Relaxed structures from a DFT study of atomic B adsorbed on Ir(111) precovered with 21.3 B per nm²

They can include metastable forms and reference structures, such as a clean host or a free molecule. Learned potentials proposed many of the starting structures, and made any amorphous part.

A slab (B23Ir96), relaxed in rev-vdW-DF2 with the first 64 atoms held:
119
Lattice="10.9144 0 0 -5.4572 9.4522 0 0 0 27.5" pbc="T T F"
Ir 1.364 0.788 6
Ir 4.093 0.788 6
Ir 6.822 0.788 6
Ir 9.55 0.788 6
Ir 0 3.151 6
Ir 2.729 3.151 6
Ir 5.457 3.151 6
Ir 8.186 3.151 6
Ir -1.364 5.514 6
Ir 1.364 5.514 6
Ir 4.093 5.514 6
Ir 6.822 5.514 6
Ir -2.729 7.877 6
Ir 0 7.877 6
Ir 2.729 7.877 6
Ir 5.457 7.877 6
Ir 0 0 8.228
Ir 2.729 0 8.228
Ir 5.457 0 8.228
Ir 8.186 0 8.228
Ir -1.364 2.363 8.228
Ir 1.364 2.363 8.228
Ir 4.093 2.363 8.228
Ir 6.822 2.363 8.228
Ir -2.729 4.726 8.228
Ir 0 4.726 8.228
Ir 2.729 4.726 8.228
Ir 5.457 4.726 8.228
Ir -4.093 7.089 8.228
Ir -1.364 7.089 8.228
Ir 1.364 7.089 8.228
Ir 4.093 7.089 8.228
Ir 0 1.575 10.456
Ir 2.729 1.575 10.456
Ir 5.457 1.575 10.456
Ir 8.186 1.575 10.456
Ir -1.364 3.938 10.456
Ir 1.364 3.938 10.456
Ir 4.093 3.938 10.456
Ir 6.822 3.938 10.456
Ir -2.729 6.301 10.456
Ir 0 6.301 10.456
Ir 2.729 6.301 10.456
Ir 5.457 6.301 10.456
Ir -4.093 8.665 10.456
Ir -1.364 8.665 10.456
Ir 1.364 8.665 10.456
Ir 4.093 8.665 10.456
Ir 1.364 0.788 12.684
Ir 4.093 0.788 12.684
Ir 6.822 0.788 12.684
Ir 9.55 0.788 12.684
Ir 0 3.151 12.684
Ir 2.729 3.151 12.684
Ir 5.457 3.151 12.684
Ir 8.186 3.151 12.684
Ir -1.364 5.514 12.684
Ir 1.364 5.514 12.684
Ir 4.093 5.514 12.684
Ir 6.822 5.514 12.684
Ir -2.729 7.877 12.684
Ir 0 7.877 12.684
Ir 2.729 7.877 12.684
Ir 5.457 7.877 12.684
Ir 2.727 0.008 14.857
Ir -1.352 2.366 14.893
Ir 1.358 2.379 14.867
Ir 4.134 2.363 14.895
Ir 6.83 2.362 14.919
Ir 2.728 4.713 14.928
Ir 8.178 4.709 14.933
Ir -0.009 4.752 14.852
Ir 5.463 4.75 14.879
Ir -1.374 7.088 14.925
Ir 1.366 7.09 14.921
Ir 6.833 7.06 14.874
Ir -0.005 9.44 14.931
Ir 2.727 9.438 14.938
Ir 5.444 9.445 14.879
Ir 4.086 7.068 14.978
B 8.188 3.591 16.667
Ir -4.123 8.63 17.044
Ir 0.064 1.507 17.116
Ir 2.756 1.765 17.122
Ir 1.113 3.908 17.098
Ir -2.708 6.247 17.133
Ir -0.076 6.297 17.149
Ir 5.492 1.499 17.184
Ir 4.433 3.874 17.152
Ir -1.411 8.656 17.195
Ir 8.25 1.526 17.269
Ir 2.839 6.171 17.284
Ir 5.514 6.319 17.296
Ir 1.384 8.586 17.272
Ir 4.122 8.595 17.257
B 2.723 3.402 18.306
B 2.578 0.281 18.392
Ir -1.287 3.68 18.358
Ir 6.917 3.653 18.431
B 1.393 6.723 18.646
B 10.715 0.123 18.89
B 6.769 1.631 18.923
B 9.831 1.711 18.857
B 1.929 4.855 18.896
B -3.694 7.101 18.873
B 5.724 0.232 18.959
B 3.56 4.777 18.978
B 5.14 4.838 18.994
B 0.301 5.061 19.028
B 8.945 0.225 19.062
B -2.768 5.4 19.205
B -4.139 8.832 19.231
B 6.498 5.651 19.261
B -0.196 6.821 19.365
B -0.874 8.442 19.421
B -2.519 8.454 19.449
B 0.88 8.15 19.532
B 7.37 0.003 19.552
B -1.202 5.467 19.586

A slab (B23Ir96), relaxed in rev-vdW-DF2 with the first 64 atoms held:
119
Lattice="10.9144 0 0 -5.4572 9.4522 0 0 0 27.5" pbc="T T F"
Ir 1.364 0.788 6
Ir 4.093 0.788 6
Ir 6.822 0.788 6
Ir 9.55 0.788 6
Ir 0 3.151 6
Ir 2.729 3.151 6
Ir 5.457 3.151 6
Ir 8.186 3.151 6
Ir -1.364 5.514 6
Ir 1.364 5.514 6
Ir 4.093 5.514 6
Ir 6.822 5.514 6
Ir -2.729 7.877 6
Ir 0 7.877 6
Ir 2.729 7.877 6
Ir 5.457 7.877 6
Ir 0 0 8.228
Ir 2.729 0 8.228
Ir 5.457 0 8.228
Ir 8.186 0 8.228
Ir -1.364 2.363 8.228
Ir 1.364 2.363 8.228
Ir 4.093 2.363 8.228
Ir 6.822 2.363 8.228
Ir -2.729 4.726 8.228
Ir 0 4.726 8.228
Ir 2.729 4.726 8.228
Ir 5.457 4.726 8.228
Ir -4.093 7.089 8.228
Ir -1.364 7.089 8.228
Ir 1.364 7.089 8.228
Ir 4.093 7.089 8.228
Ir 0 1.575 10.456
Ir 2.729 1.575 10.456
Ir 5.457 1.575 10.456
Ir 8.186 1.575 10.456
Ir -1.364 3.938 10.456
Ir 1.364 3.938 10.456
Ir 4.093 3.938 10.456
Ir 6.822 3.938 10.456
Ir -2.729 6.301 10.456
Ir 0 6.301 10.456
Ir 2.729 6.301 10.456
Ir 5.457 6.301 10.456
Ir -4.093 8.665 10.456
Ir -1.364 8.665 10.456
Ir 1.364 8.665 10.456
Ir 4.093 8.665 10.456
Ir 1.364 0.788 12.684
Ir 4.093 0.788 12.684
Ir 6.822 0.788 12.684
Ir 9.55 0.788 12.684
Ir 0 3.151 12.684
Ir 2.729 3.151 12.684
Ir 5.457 3.151 12.684
Ir 8.186 3.151 12.684
Ir -1.364 5.514 12.684
Ir 1.364 5.514 12.684
Ir 4.093 5.514 12.684
Ir 6.822 5.514 12.684
Ir -2.729 7.877 12.684
Ir 0 7.877 12.684
Ir 2.729 7.877 12.684
Ir 5.457 7.877 12.684
Ir -0.007 4.75 14.844
Ir 2.733 0.012 14.864
Ir 5.464 0.004 14.896
Ir -1.349 2.371 14.89
Ir 1.358 2.382 14.883
Ir 4.094 2.37 14.941
Ir 6.829 2.366 14.903
Ir 2.724 4.715 14.937
Ir 5.458 4.74 14.884
Ir 8.18 4.712 14.916
Ir 6.819 7.049 14.872
Ir -1.373 7.077 14.891
Ir 1.37 7.096 14.916
Ir 2.739 9.442 14.937
Ir 5.456 9.438 14.887
Ir 4.085 7.069 14.999
B 8.236 3.648 16.669
Ir -4.053 8.601 17.039
Ir 5.505 1.52 17.136
Ir 1.117 3.908 17.102
Ir -2.73 6.261 17.135
Ir -0.07 6.294 17.115
Ir -1.365 8.633 17.077
Ir 0.097 1.503 17.16
Ir 8.289 1.567 17.242
Ir 4.345 3.88 17.158
Ir 1.399 8.625 17.244
Ir 2.801 6.219 17.317
Ir 5.492 6.31 17.283
Ir 4.145 8.601 17.287
Ir 2.84 1.627 17.393
B 2.659 3.425 18.353
Ir 6.884 3.698 18.366
Ir -1.313 3.782 18.37
B 1.471 0.711 18.659
B 1.297 6.796 18.66
B 10.699 0.173 18.91
B 5.779 0.364 18.929
B 6.809 1.717 18.883
B 9.765 1.818 18.862
B 1.842 4.917 18.903
B -3.989 7.088 18.851
B -2.473 9.381 18.936
B 3.48 4.829 18.985
B 5.062 4.816 19.007
B 8.951 0.297 19.074
B 0.215 5.203 19.059
B -2.87 5.532 19.199
B -0.948 8.677 19.237
B 6.409 5.573 19.335
B -0.356 7.012 19.292
B -4.129 8.685 19.316
B 7.374 0.06 19.541
B 0.797 8.278 19.494
B -1.311 5.626 19.563

A slab (B23Ir96), relaxed in rev-vdW-DF2 with the first 64 atoms held:
119
Lattice="10.9144 0 0 -5.4572 9.4522 0 0 0 27.5" pbc="T T F"
Ir 1.364 0.788 6
Ir 4.093 0.788 6
Ir 6.822 0.788 6
Ir 9.55 0.788 6
Ir 0 3.151 6
Ir 2.729 3.151 6
Ir 5.457 3.151 6
Ir 8.186 3.151 6
Ir -1.364 5.514 6
Ir 1.364 5.514 6
Ir 4.093 5.514 6
Ir 6.822 5.514 6
Ir -2.729 7.877 6
Ir 0 7.877 6
Ir 2.729 7.877 6
Ir 5.457 7.877 6
Ir 0 0 8.228
Ir 2.729 0 8.228
Ir 5.457 0 8.228
Ir 8.186 0 8.228
Ir -1.364 2.363 8.228
Ir 1.364 2.363 8.228
Ir 4.093 2.363 8.228
Ir 6.822 2.363 8.228
Ir -2.729 4.726 8.228
Ir 0 4.726 8.228
Ir 2.729 4.726 8.228
Ir 5.457 4.726 8.228
Ir -4.093 7.089 8.228
Ir -1.364 7.089 8.228
Ir 1.364 7.089 8.228
Ir 4.093 7.089 8.228
Ir 0 1.575 10.456
Ir 2.729 1.575 10.456
Ir 5.457 1.575 10.456
Ir 8.186 1.575 10.456
Ir -1.364 3.938 10.456
Ir 1.364 3.938 10.456
Ir 4.093 3.938 10.456
Ir 6.822 3.938 10.456
Ir -2.729 6.301 10.456
Ir 0 6.301 10.456
Ir 2.729 6.301 10.456
Ir 5.457 6.301 10.456
Ir -4.093 8.665 10.456
Ir -1.364 8.665 10.456
Ir 1.364 8.665 10.456
Ir 4.093 8.665 10.456
Ir 1.364 0.788 12.684
Ir 4.093 0.788 12.684
Ir 6.822 0.788 12.684
Ir 9.55 0.788 12.684
Ir 0 3.151 12.684
Ir 2.729 3.151 12.684
Ir 5.457 3.151 12.684
Ir 8.186 3.151 12.684
Ir -1.364 5.514 12.684
Ir 1.364 5.514 12.684
Ir 4.093 5.514 12.684
Ir 6.822 5.514 12.684
Ir -2.729 7.877 12.684
Ir 0 7.877 12.684
Ir 2.729 7.877 12.684
Ir 5.457 7.877 12.684
Ir -0.001 4.75 14.841
Ir 2.72 0.004 14.901
Ir 5.477 0.012 14.886
Ir -1.349 2.377 14.947
Ir 1.345 2.354 14.907
Ir 4.094 2.366 14.945
Ir 6.827 2.382 14.941
Ir 2.717 4.701 14.923
Ir 5.452 4.741 14.885
Ir 8.18 4.734 14.867
Ir -4.092 7.089 14.893
Ir -1.366 7.093 14.877
Ir 1.375 7.095 14.902
Ir 4.092 7.052 14.945
Ir 2.742 9.447 14.911
Ir 5.448 9.441 14.883
B 8.163 3.509 16.527
Ir -2.676 6.207 17.043
Ir 1.124 3.889 17.108
Ir -0.039 6.306 17.097
Ir 4.074 8.549 17.132
Ir -1.32 8.663 17.072
Ir 0.09 1.472 17.175
Ir 5.512 1.523 17.161
Ir 4.302 3.854 17.19
Ir 5.483 6.222 17.193
Ir 1.397 8.622 17.204
Ir 2.792 6.181 17.305
Ir -3.981 8.566 17.339
Ir 8.309 1.537 17.407
Ir 2.803 1.612 17.401
Ir -1.349 3.974 18.231
Ir 6.864 3.786 18.311
B 2.632 3.397 18.398
B -3.933 6.918 18.539
B 5.377 9.139 18.588
B 1.335 6.783 18.678
B -2.371 9.446 18.838
B 6.757 1.859 18.909
B 1.82 4.907 18.908
B 1.493 0.693 18.986
B -1.05 2.186 18.977
B 3.458 4.804 19.006
B 9.271 0.288 19.102
B 5.876 0.462 19.081
B 5.038 4.873 19.078
B 0.207 5.296 19.086
B -2.874 5.571 19.166
B 7.593 0.163 19.31
B -0.312 7.084 19.282
B -0.856 8.744 19.261
B 6.384 5.627 19.385
B 0.926 8.332 19.364
B -0.048 1.041 19.552
B -1.323 5.72 19.553

A slab (B23Ir96), relaxed in rev-vdW-DF2 with the first 64 atoms held:
119
Lattice="10.9144 0 0 -5.4572 9.4522 0 0 0 27.5" pbc="T T F"
Ir 1.364 0.788 6
Ir 4.093 0.788 6
Ir 6.822 0.788 6
Ir 9.55 0.788 6
Ir 0 3.151 6
Ir 2.729 3.151 6
Ir 5.457 3.151 6
Ir 8.186 3.151 6
Ir -1.364 5.514 6
Ir 1.364 5.514 6
Ir 4.093 5.514 6
Ir 6.822 5.514 6
Ir -2.729 7.877 6
Ir 0 7.877 6
Ir 2.729 7.877 6
Ir 5.457 7.877 6
Ir 0 0 8.228
Ir 2.729 0 8.228
Ir 5.457 0 8.228
Ir 8.186 0 8.228
Ir -1.364 2.363 8.228
Ir 1.364 2.363 8.228
Ir 4.093 2.363 8.228
Ir 6.822 2.363 8.228
Ir -2.729 4.726 8.228
Ir 0 4.726 8.228
Ir 2.729 4.726 8.228
Ir 5.457 4.726 8.228
Ir -4.093 7.089 8.228
Ir -1.364 7.089 8.228
Ir 1.364 7.089 8.228
Ir 4.093 7.089 8.228
Ir 0 1.575 10.456
Ir 2.729 1.575 10.456
Ir 5.457 1.575 10.456
Ir 8.186 1.575 10.456
Ir -1.364 3.938 10.456
Ir 1.364 3.938 10.456
Ir 4.093 3.938 10.456
Ir 6.822 3.938 10.456
Ir -2.729 6.301 10.456
Ir 0 6.301 10.456
Ir 2.729 6.301 10.456
Ir 5.457 6.301 10.456
Ir -4.093 8.665 10.456
Ir -1.364 8.665 10.456
Ir 1.364 8.665 10.456
Ir 4.093 8.665 10.456
Ir 1.364 0.788 12.684
Ir 4.093 0.788 12.684
Ir 6.822 0.788 12.684
Ir 9.55 0.788 12.684
Ir 0 3.151 12.684
Ir 2.729 3.151 12.684
Ir 5.457 3.151 12.684
Ir 8.186 3.151 12.684
Ir -1.364 5.514 12.684
Ir 1.364 5.514 12.684
Ir 4.093 5.514 12.684
Ir 6.822 5.514 12.684
Ir -2.729 7.877 12.684
Ir 0 7.877 12.684
Ir 2.729 7.877 12.684
Ir 5.457 7.877 12.684
Ir 5.475 0.007 14.876
Ir -1.344 2.371 14.89
Ir 1.351 2.355 14.889
Ir 4.105 2.398 14.895
Ir 6.826 2.379 14.894
Ir 0.001 4.718 14.861
Ir 2.716 4.728 14.919
Ir 5.443 4.738 14.914
Ir 8.176 4.713 14.866
Ir -1.37 7.064 14.871
Ir 1.374 7.103 14.91
Ir 6.815 7.074 14.903
Ir -2.737 9.435 14.862
Ir 2.74 9.447 14.938
Ir 4.085 7.087 15.011
Ir 5.457 9.442 14.971
B 8.216 3.681 16.641
Ir -1.332 8.616 17.018
Ir 2.831 1.505 17.074
Ir 5.456 1.571 17.102
Ir 1.33 3.926 17.103
Ir -2.672 6.147 17.077
Ir -0.025 6.29 17.084
Ir 8.256 1.597 17.197
Ir 4.069 3.86 17.22
Ir 5.442 6.233 17.218
Ir -4.008 8.589 17.311
Ir 4.119 8.641 17.286
Ir 1.388 8.659 17.276
Ir 0.169 1.514 17.354
Ir 2.769 6.256 17.423
Ir 6.834 3.746 18.325
Ir -1.29 3.825 18.276
B -3.966 6.929 18.511
B 1.201 6.844 18.737
B 2.836 0.04 18.781
B 2.441 3.301 18.831
B 5.647 0.41 18.867
B 6.728 1.756 18.854
B 9.624 1.885 18.852
B 8.717 0.373 19.038
B 2.037 1.719 19.019
B 4.966 4.806 18.978
B 1.758 5.021 18.973
B 1.08 0.318 19.142
B 10.379 0.253 19.087
B 3.377 4.746 19.105
B 0.126 5.309 19.088
B -2.98 5.536 19.208
B -0.502 7.08 19.243
B -1.111 8.743 19.199
B 6.283 5.624 19.305
B -1.423 5.643 19.534
B 0.628 8.35 19.528
B 7.183 0.128 19.582

A slab (B23Ir96), relaxed in rev-vdW-DF2 with the first 64 atoms held:
119
Lattice="10.9144 0 0 -5.4572 9.4522 0 0 0 27.5" pbc="T T F"
Ir 1.364 0.788 6
Ir 4.093 0.788 6
Ir 6.822 0.788 6
Ir 9.55 0.788 6
Ir 0 3.151 6
Ir 2.729 3.151 6
Ir 5.457 3.151 6
Ir 8.186 3.151 6
Ir -1.364 5.514 6
Ir 1.364 5.514 6
Ir 4.093 5.514 6
Ir 6.822 5.514 6
Ir -2.729 7.877 6
Ir 0 7.877 6
Ir 2.729 7.877 6
Ir 5.457 7.877 6
Ir 0 0 8.228
Ir 2.729 0 8.228
Ir 5.457 0 8.228
Ir 8.186 0 8.228
Ir -1.364 2.363 8.228
Ir 1.364 2.363 8.228
Ir 4.093 2.363 8.228
Ir 6.822 2.363 8.228
Ir -2.729 4.726 8.228
Ir 0 4.726 8.228
Ir 2.729 4.726 8.228
Ir 5.457 4.726 8.228
Ir -4.093 7.089 8.228
Ir -1.364 7.089 8.228
Ir 1.364 7.089 8.228
Ir 4.093 7.089 8.228
Ir 0 1.575 10.456
Ir 2.729 1.575 10.456
Ir 5.457 1.575 10.456
Ir 8.186 1.575 10.456
Ir -1.364 3.938 10.456
Ir 1.364 3.938 10.456
Ir 4.093 3.938 10.456
Ir 6.822 3.938 10.456
Ir -2.729 6.301 10.456
Ir 0 6.301 10.456
Ir 2.729 6.301 10.456
Ir 5.457 6.301 10.456
Ir -4.093 8.665 10.456
Ir -1.364 8.665 10.456
Ir 1.364 8.665 10.456
Ir 4.093 8.665 10.456
Ir 1.364 0.788 12.684
Ir 4.093 0.788 12.684
Ir 6.822 0.788 12.684
Ir 9.55 0.788 12.684
Ir 0 3.151 12.684
Ir 2.729 3.151 12.684
Ir 5.457 3.151 12.684
Ir 8.186 3.151 12.684
Ir -1.364 5.514 12.684
Ir 1.364 5.514 12.684
Ir 4.093 5.514 12.684
Ir 6.822 5.514 12.684
Ir -2.729 7.877 12.684
Ir 0 7.877 12.684
Ir 2.729 7.877 12.684
Ir 5.457 7.877 12.684
Ir 2.719 0.001 14.876
Ir 5.472 0.008 14.875
Ir 8.191 0.002 14.938
Ir -1.336 2.371 14.88
Ir 1.366 2.375 14.899
Ir 4.092 2.374 14.93
Ir 6.83 2.38 14.904
Ir -0.005 4.745 14.87
Ir 2.724 4.708 14.938
Ir 5.458 4.739 14.869
Ir 8.189 4.708 14.887
Ir -1.384 7.076 14.885
Ir 1.366 7.095 14.924
Ir 6.814 7.056 14.861
Ir 5.461 9.441 14.915
Ir 4.078 7.085 14.969
B 8.137 3.697 16.683
Ir -1.353 8.756 17.023
Ir 0.088 1.494 17.138
Ir 5.51 1.526 17.147
Ir -0.05 6.277 17.134
Ir 5.438 6.317 17.144
Ir -4.035 8.631 17.145
Ir 8.251 1.593 17.222
Ir 1.181 3.896 17.169
Ir 4.387 3.876 17.17
Ir -2.802 6.075 17.225
Ir 2.809 6.214 17.286
Ir 1.432 8.61 17.285
Ir 4.14 8.638 17.28
Ir 2.78 1.626 17.417
B 2.752 3.418 18.42
Ir 6.886 3.652 18.449
Ir -1.294 3.766 18.353
B -1.553 7.198 18.359
B -4.127 7.172 18.572
B 1.317 6.779 18.665
B 5.755 0.261 18.83
B 9.722 1.817 18.813
B 6.783 1.649 18.914
B 1.974 4.972 18.944
B 2.957 0.135 19.043
B 8.858 0.294 19.032
B 10.595 0.321 18.976
B 3.613 4.843 18.996
B 5.199 4.938 18.951
B 0.331 5.067 19.006
B 1.304 0.078 19.108
B -1.062 8.668 19.241
B 6.646 5.712 19.306
B -2.698 5.04 19.426
B -0.345 6.933 19.526
B 7.306 0.033 19.599
B 0.766 8.242 19.604
B -1.161 5.472 19.746
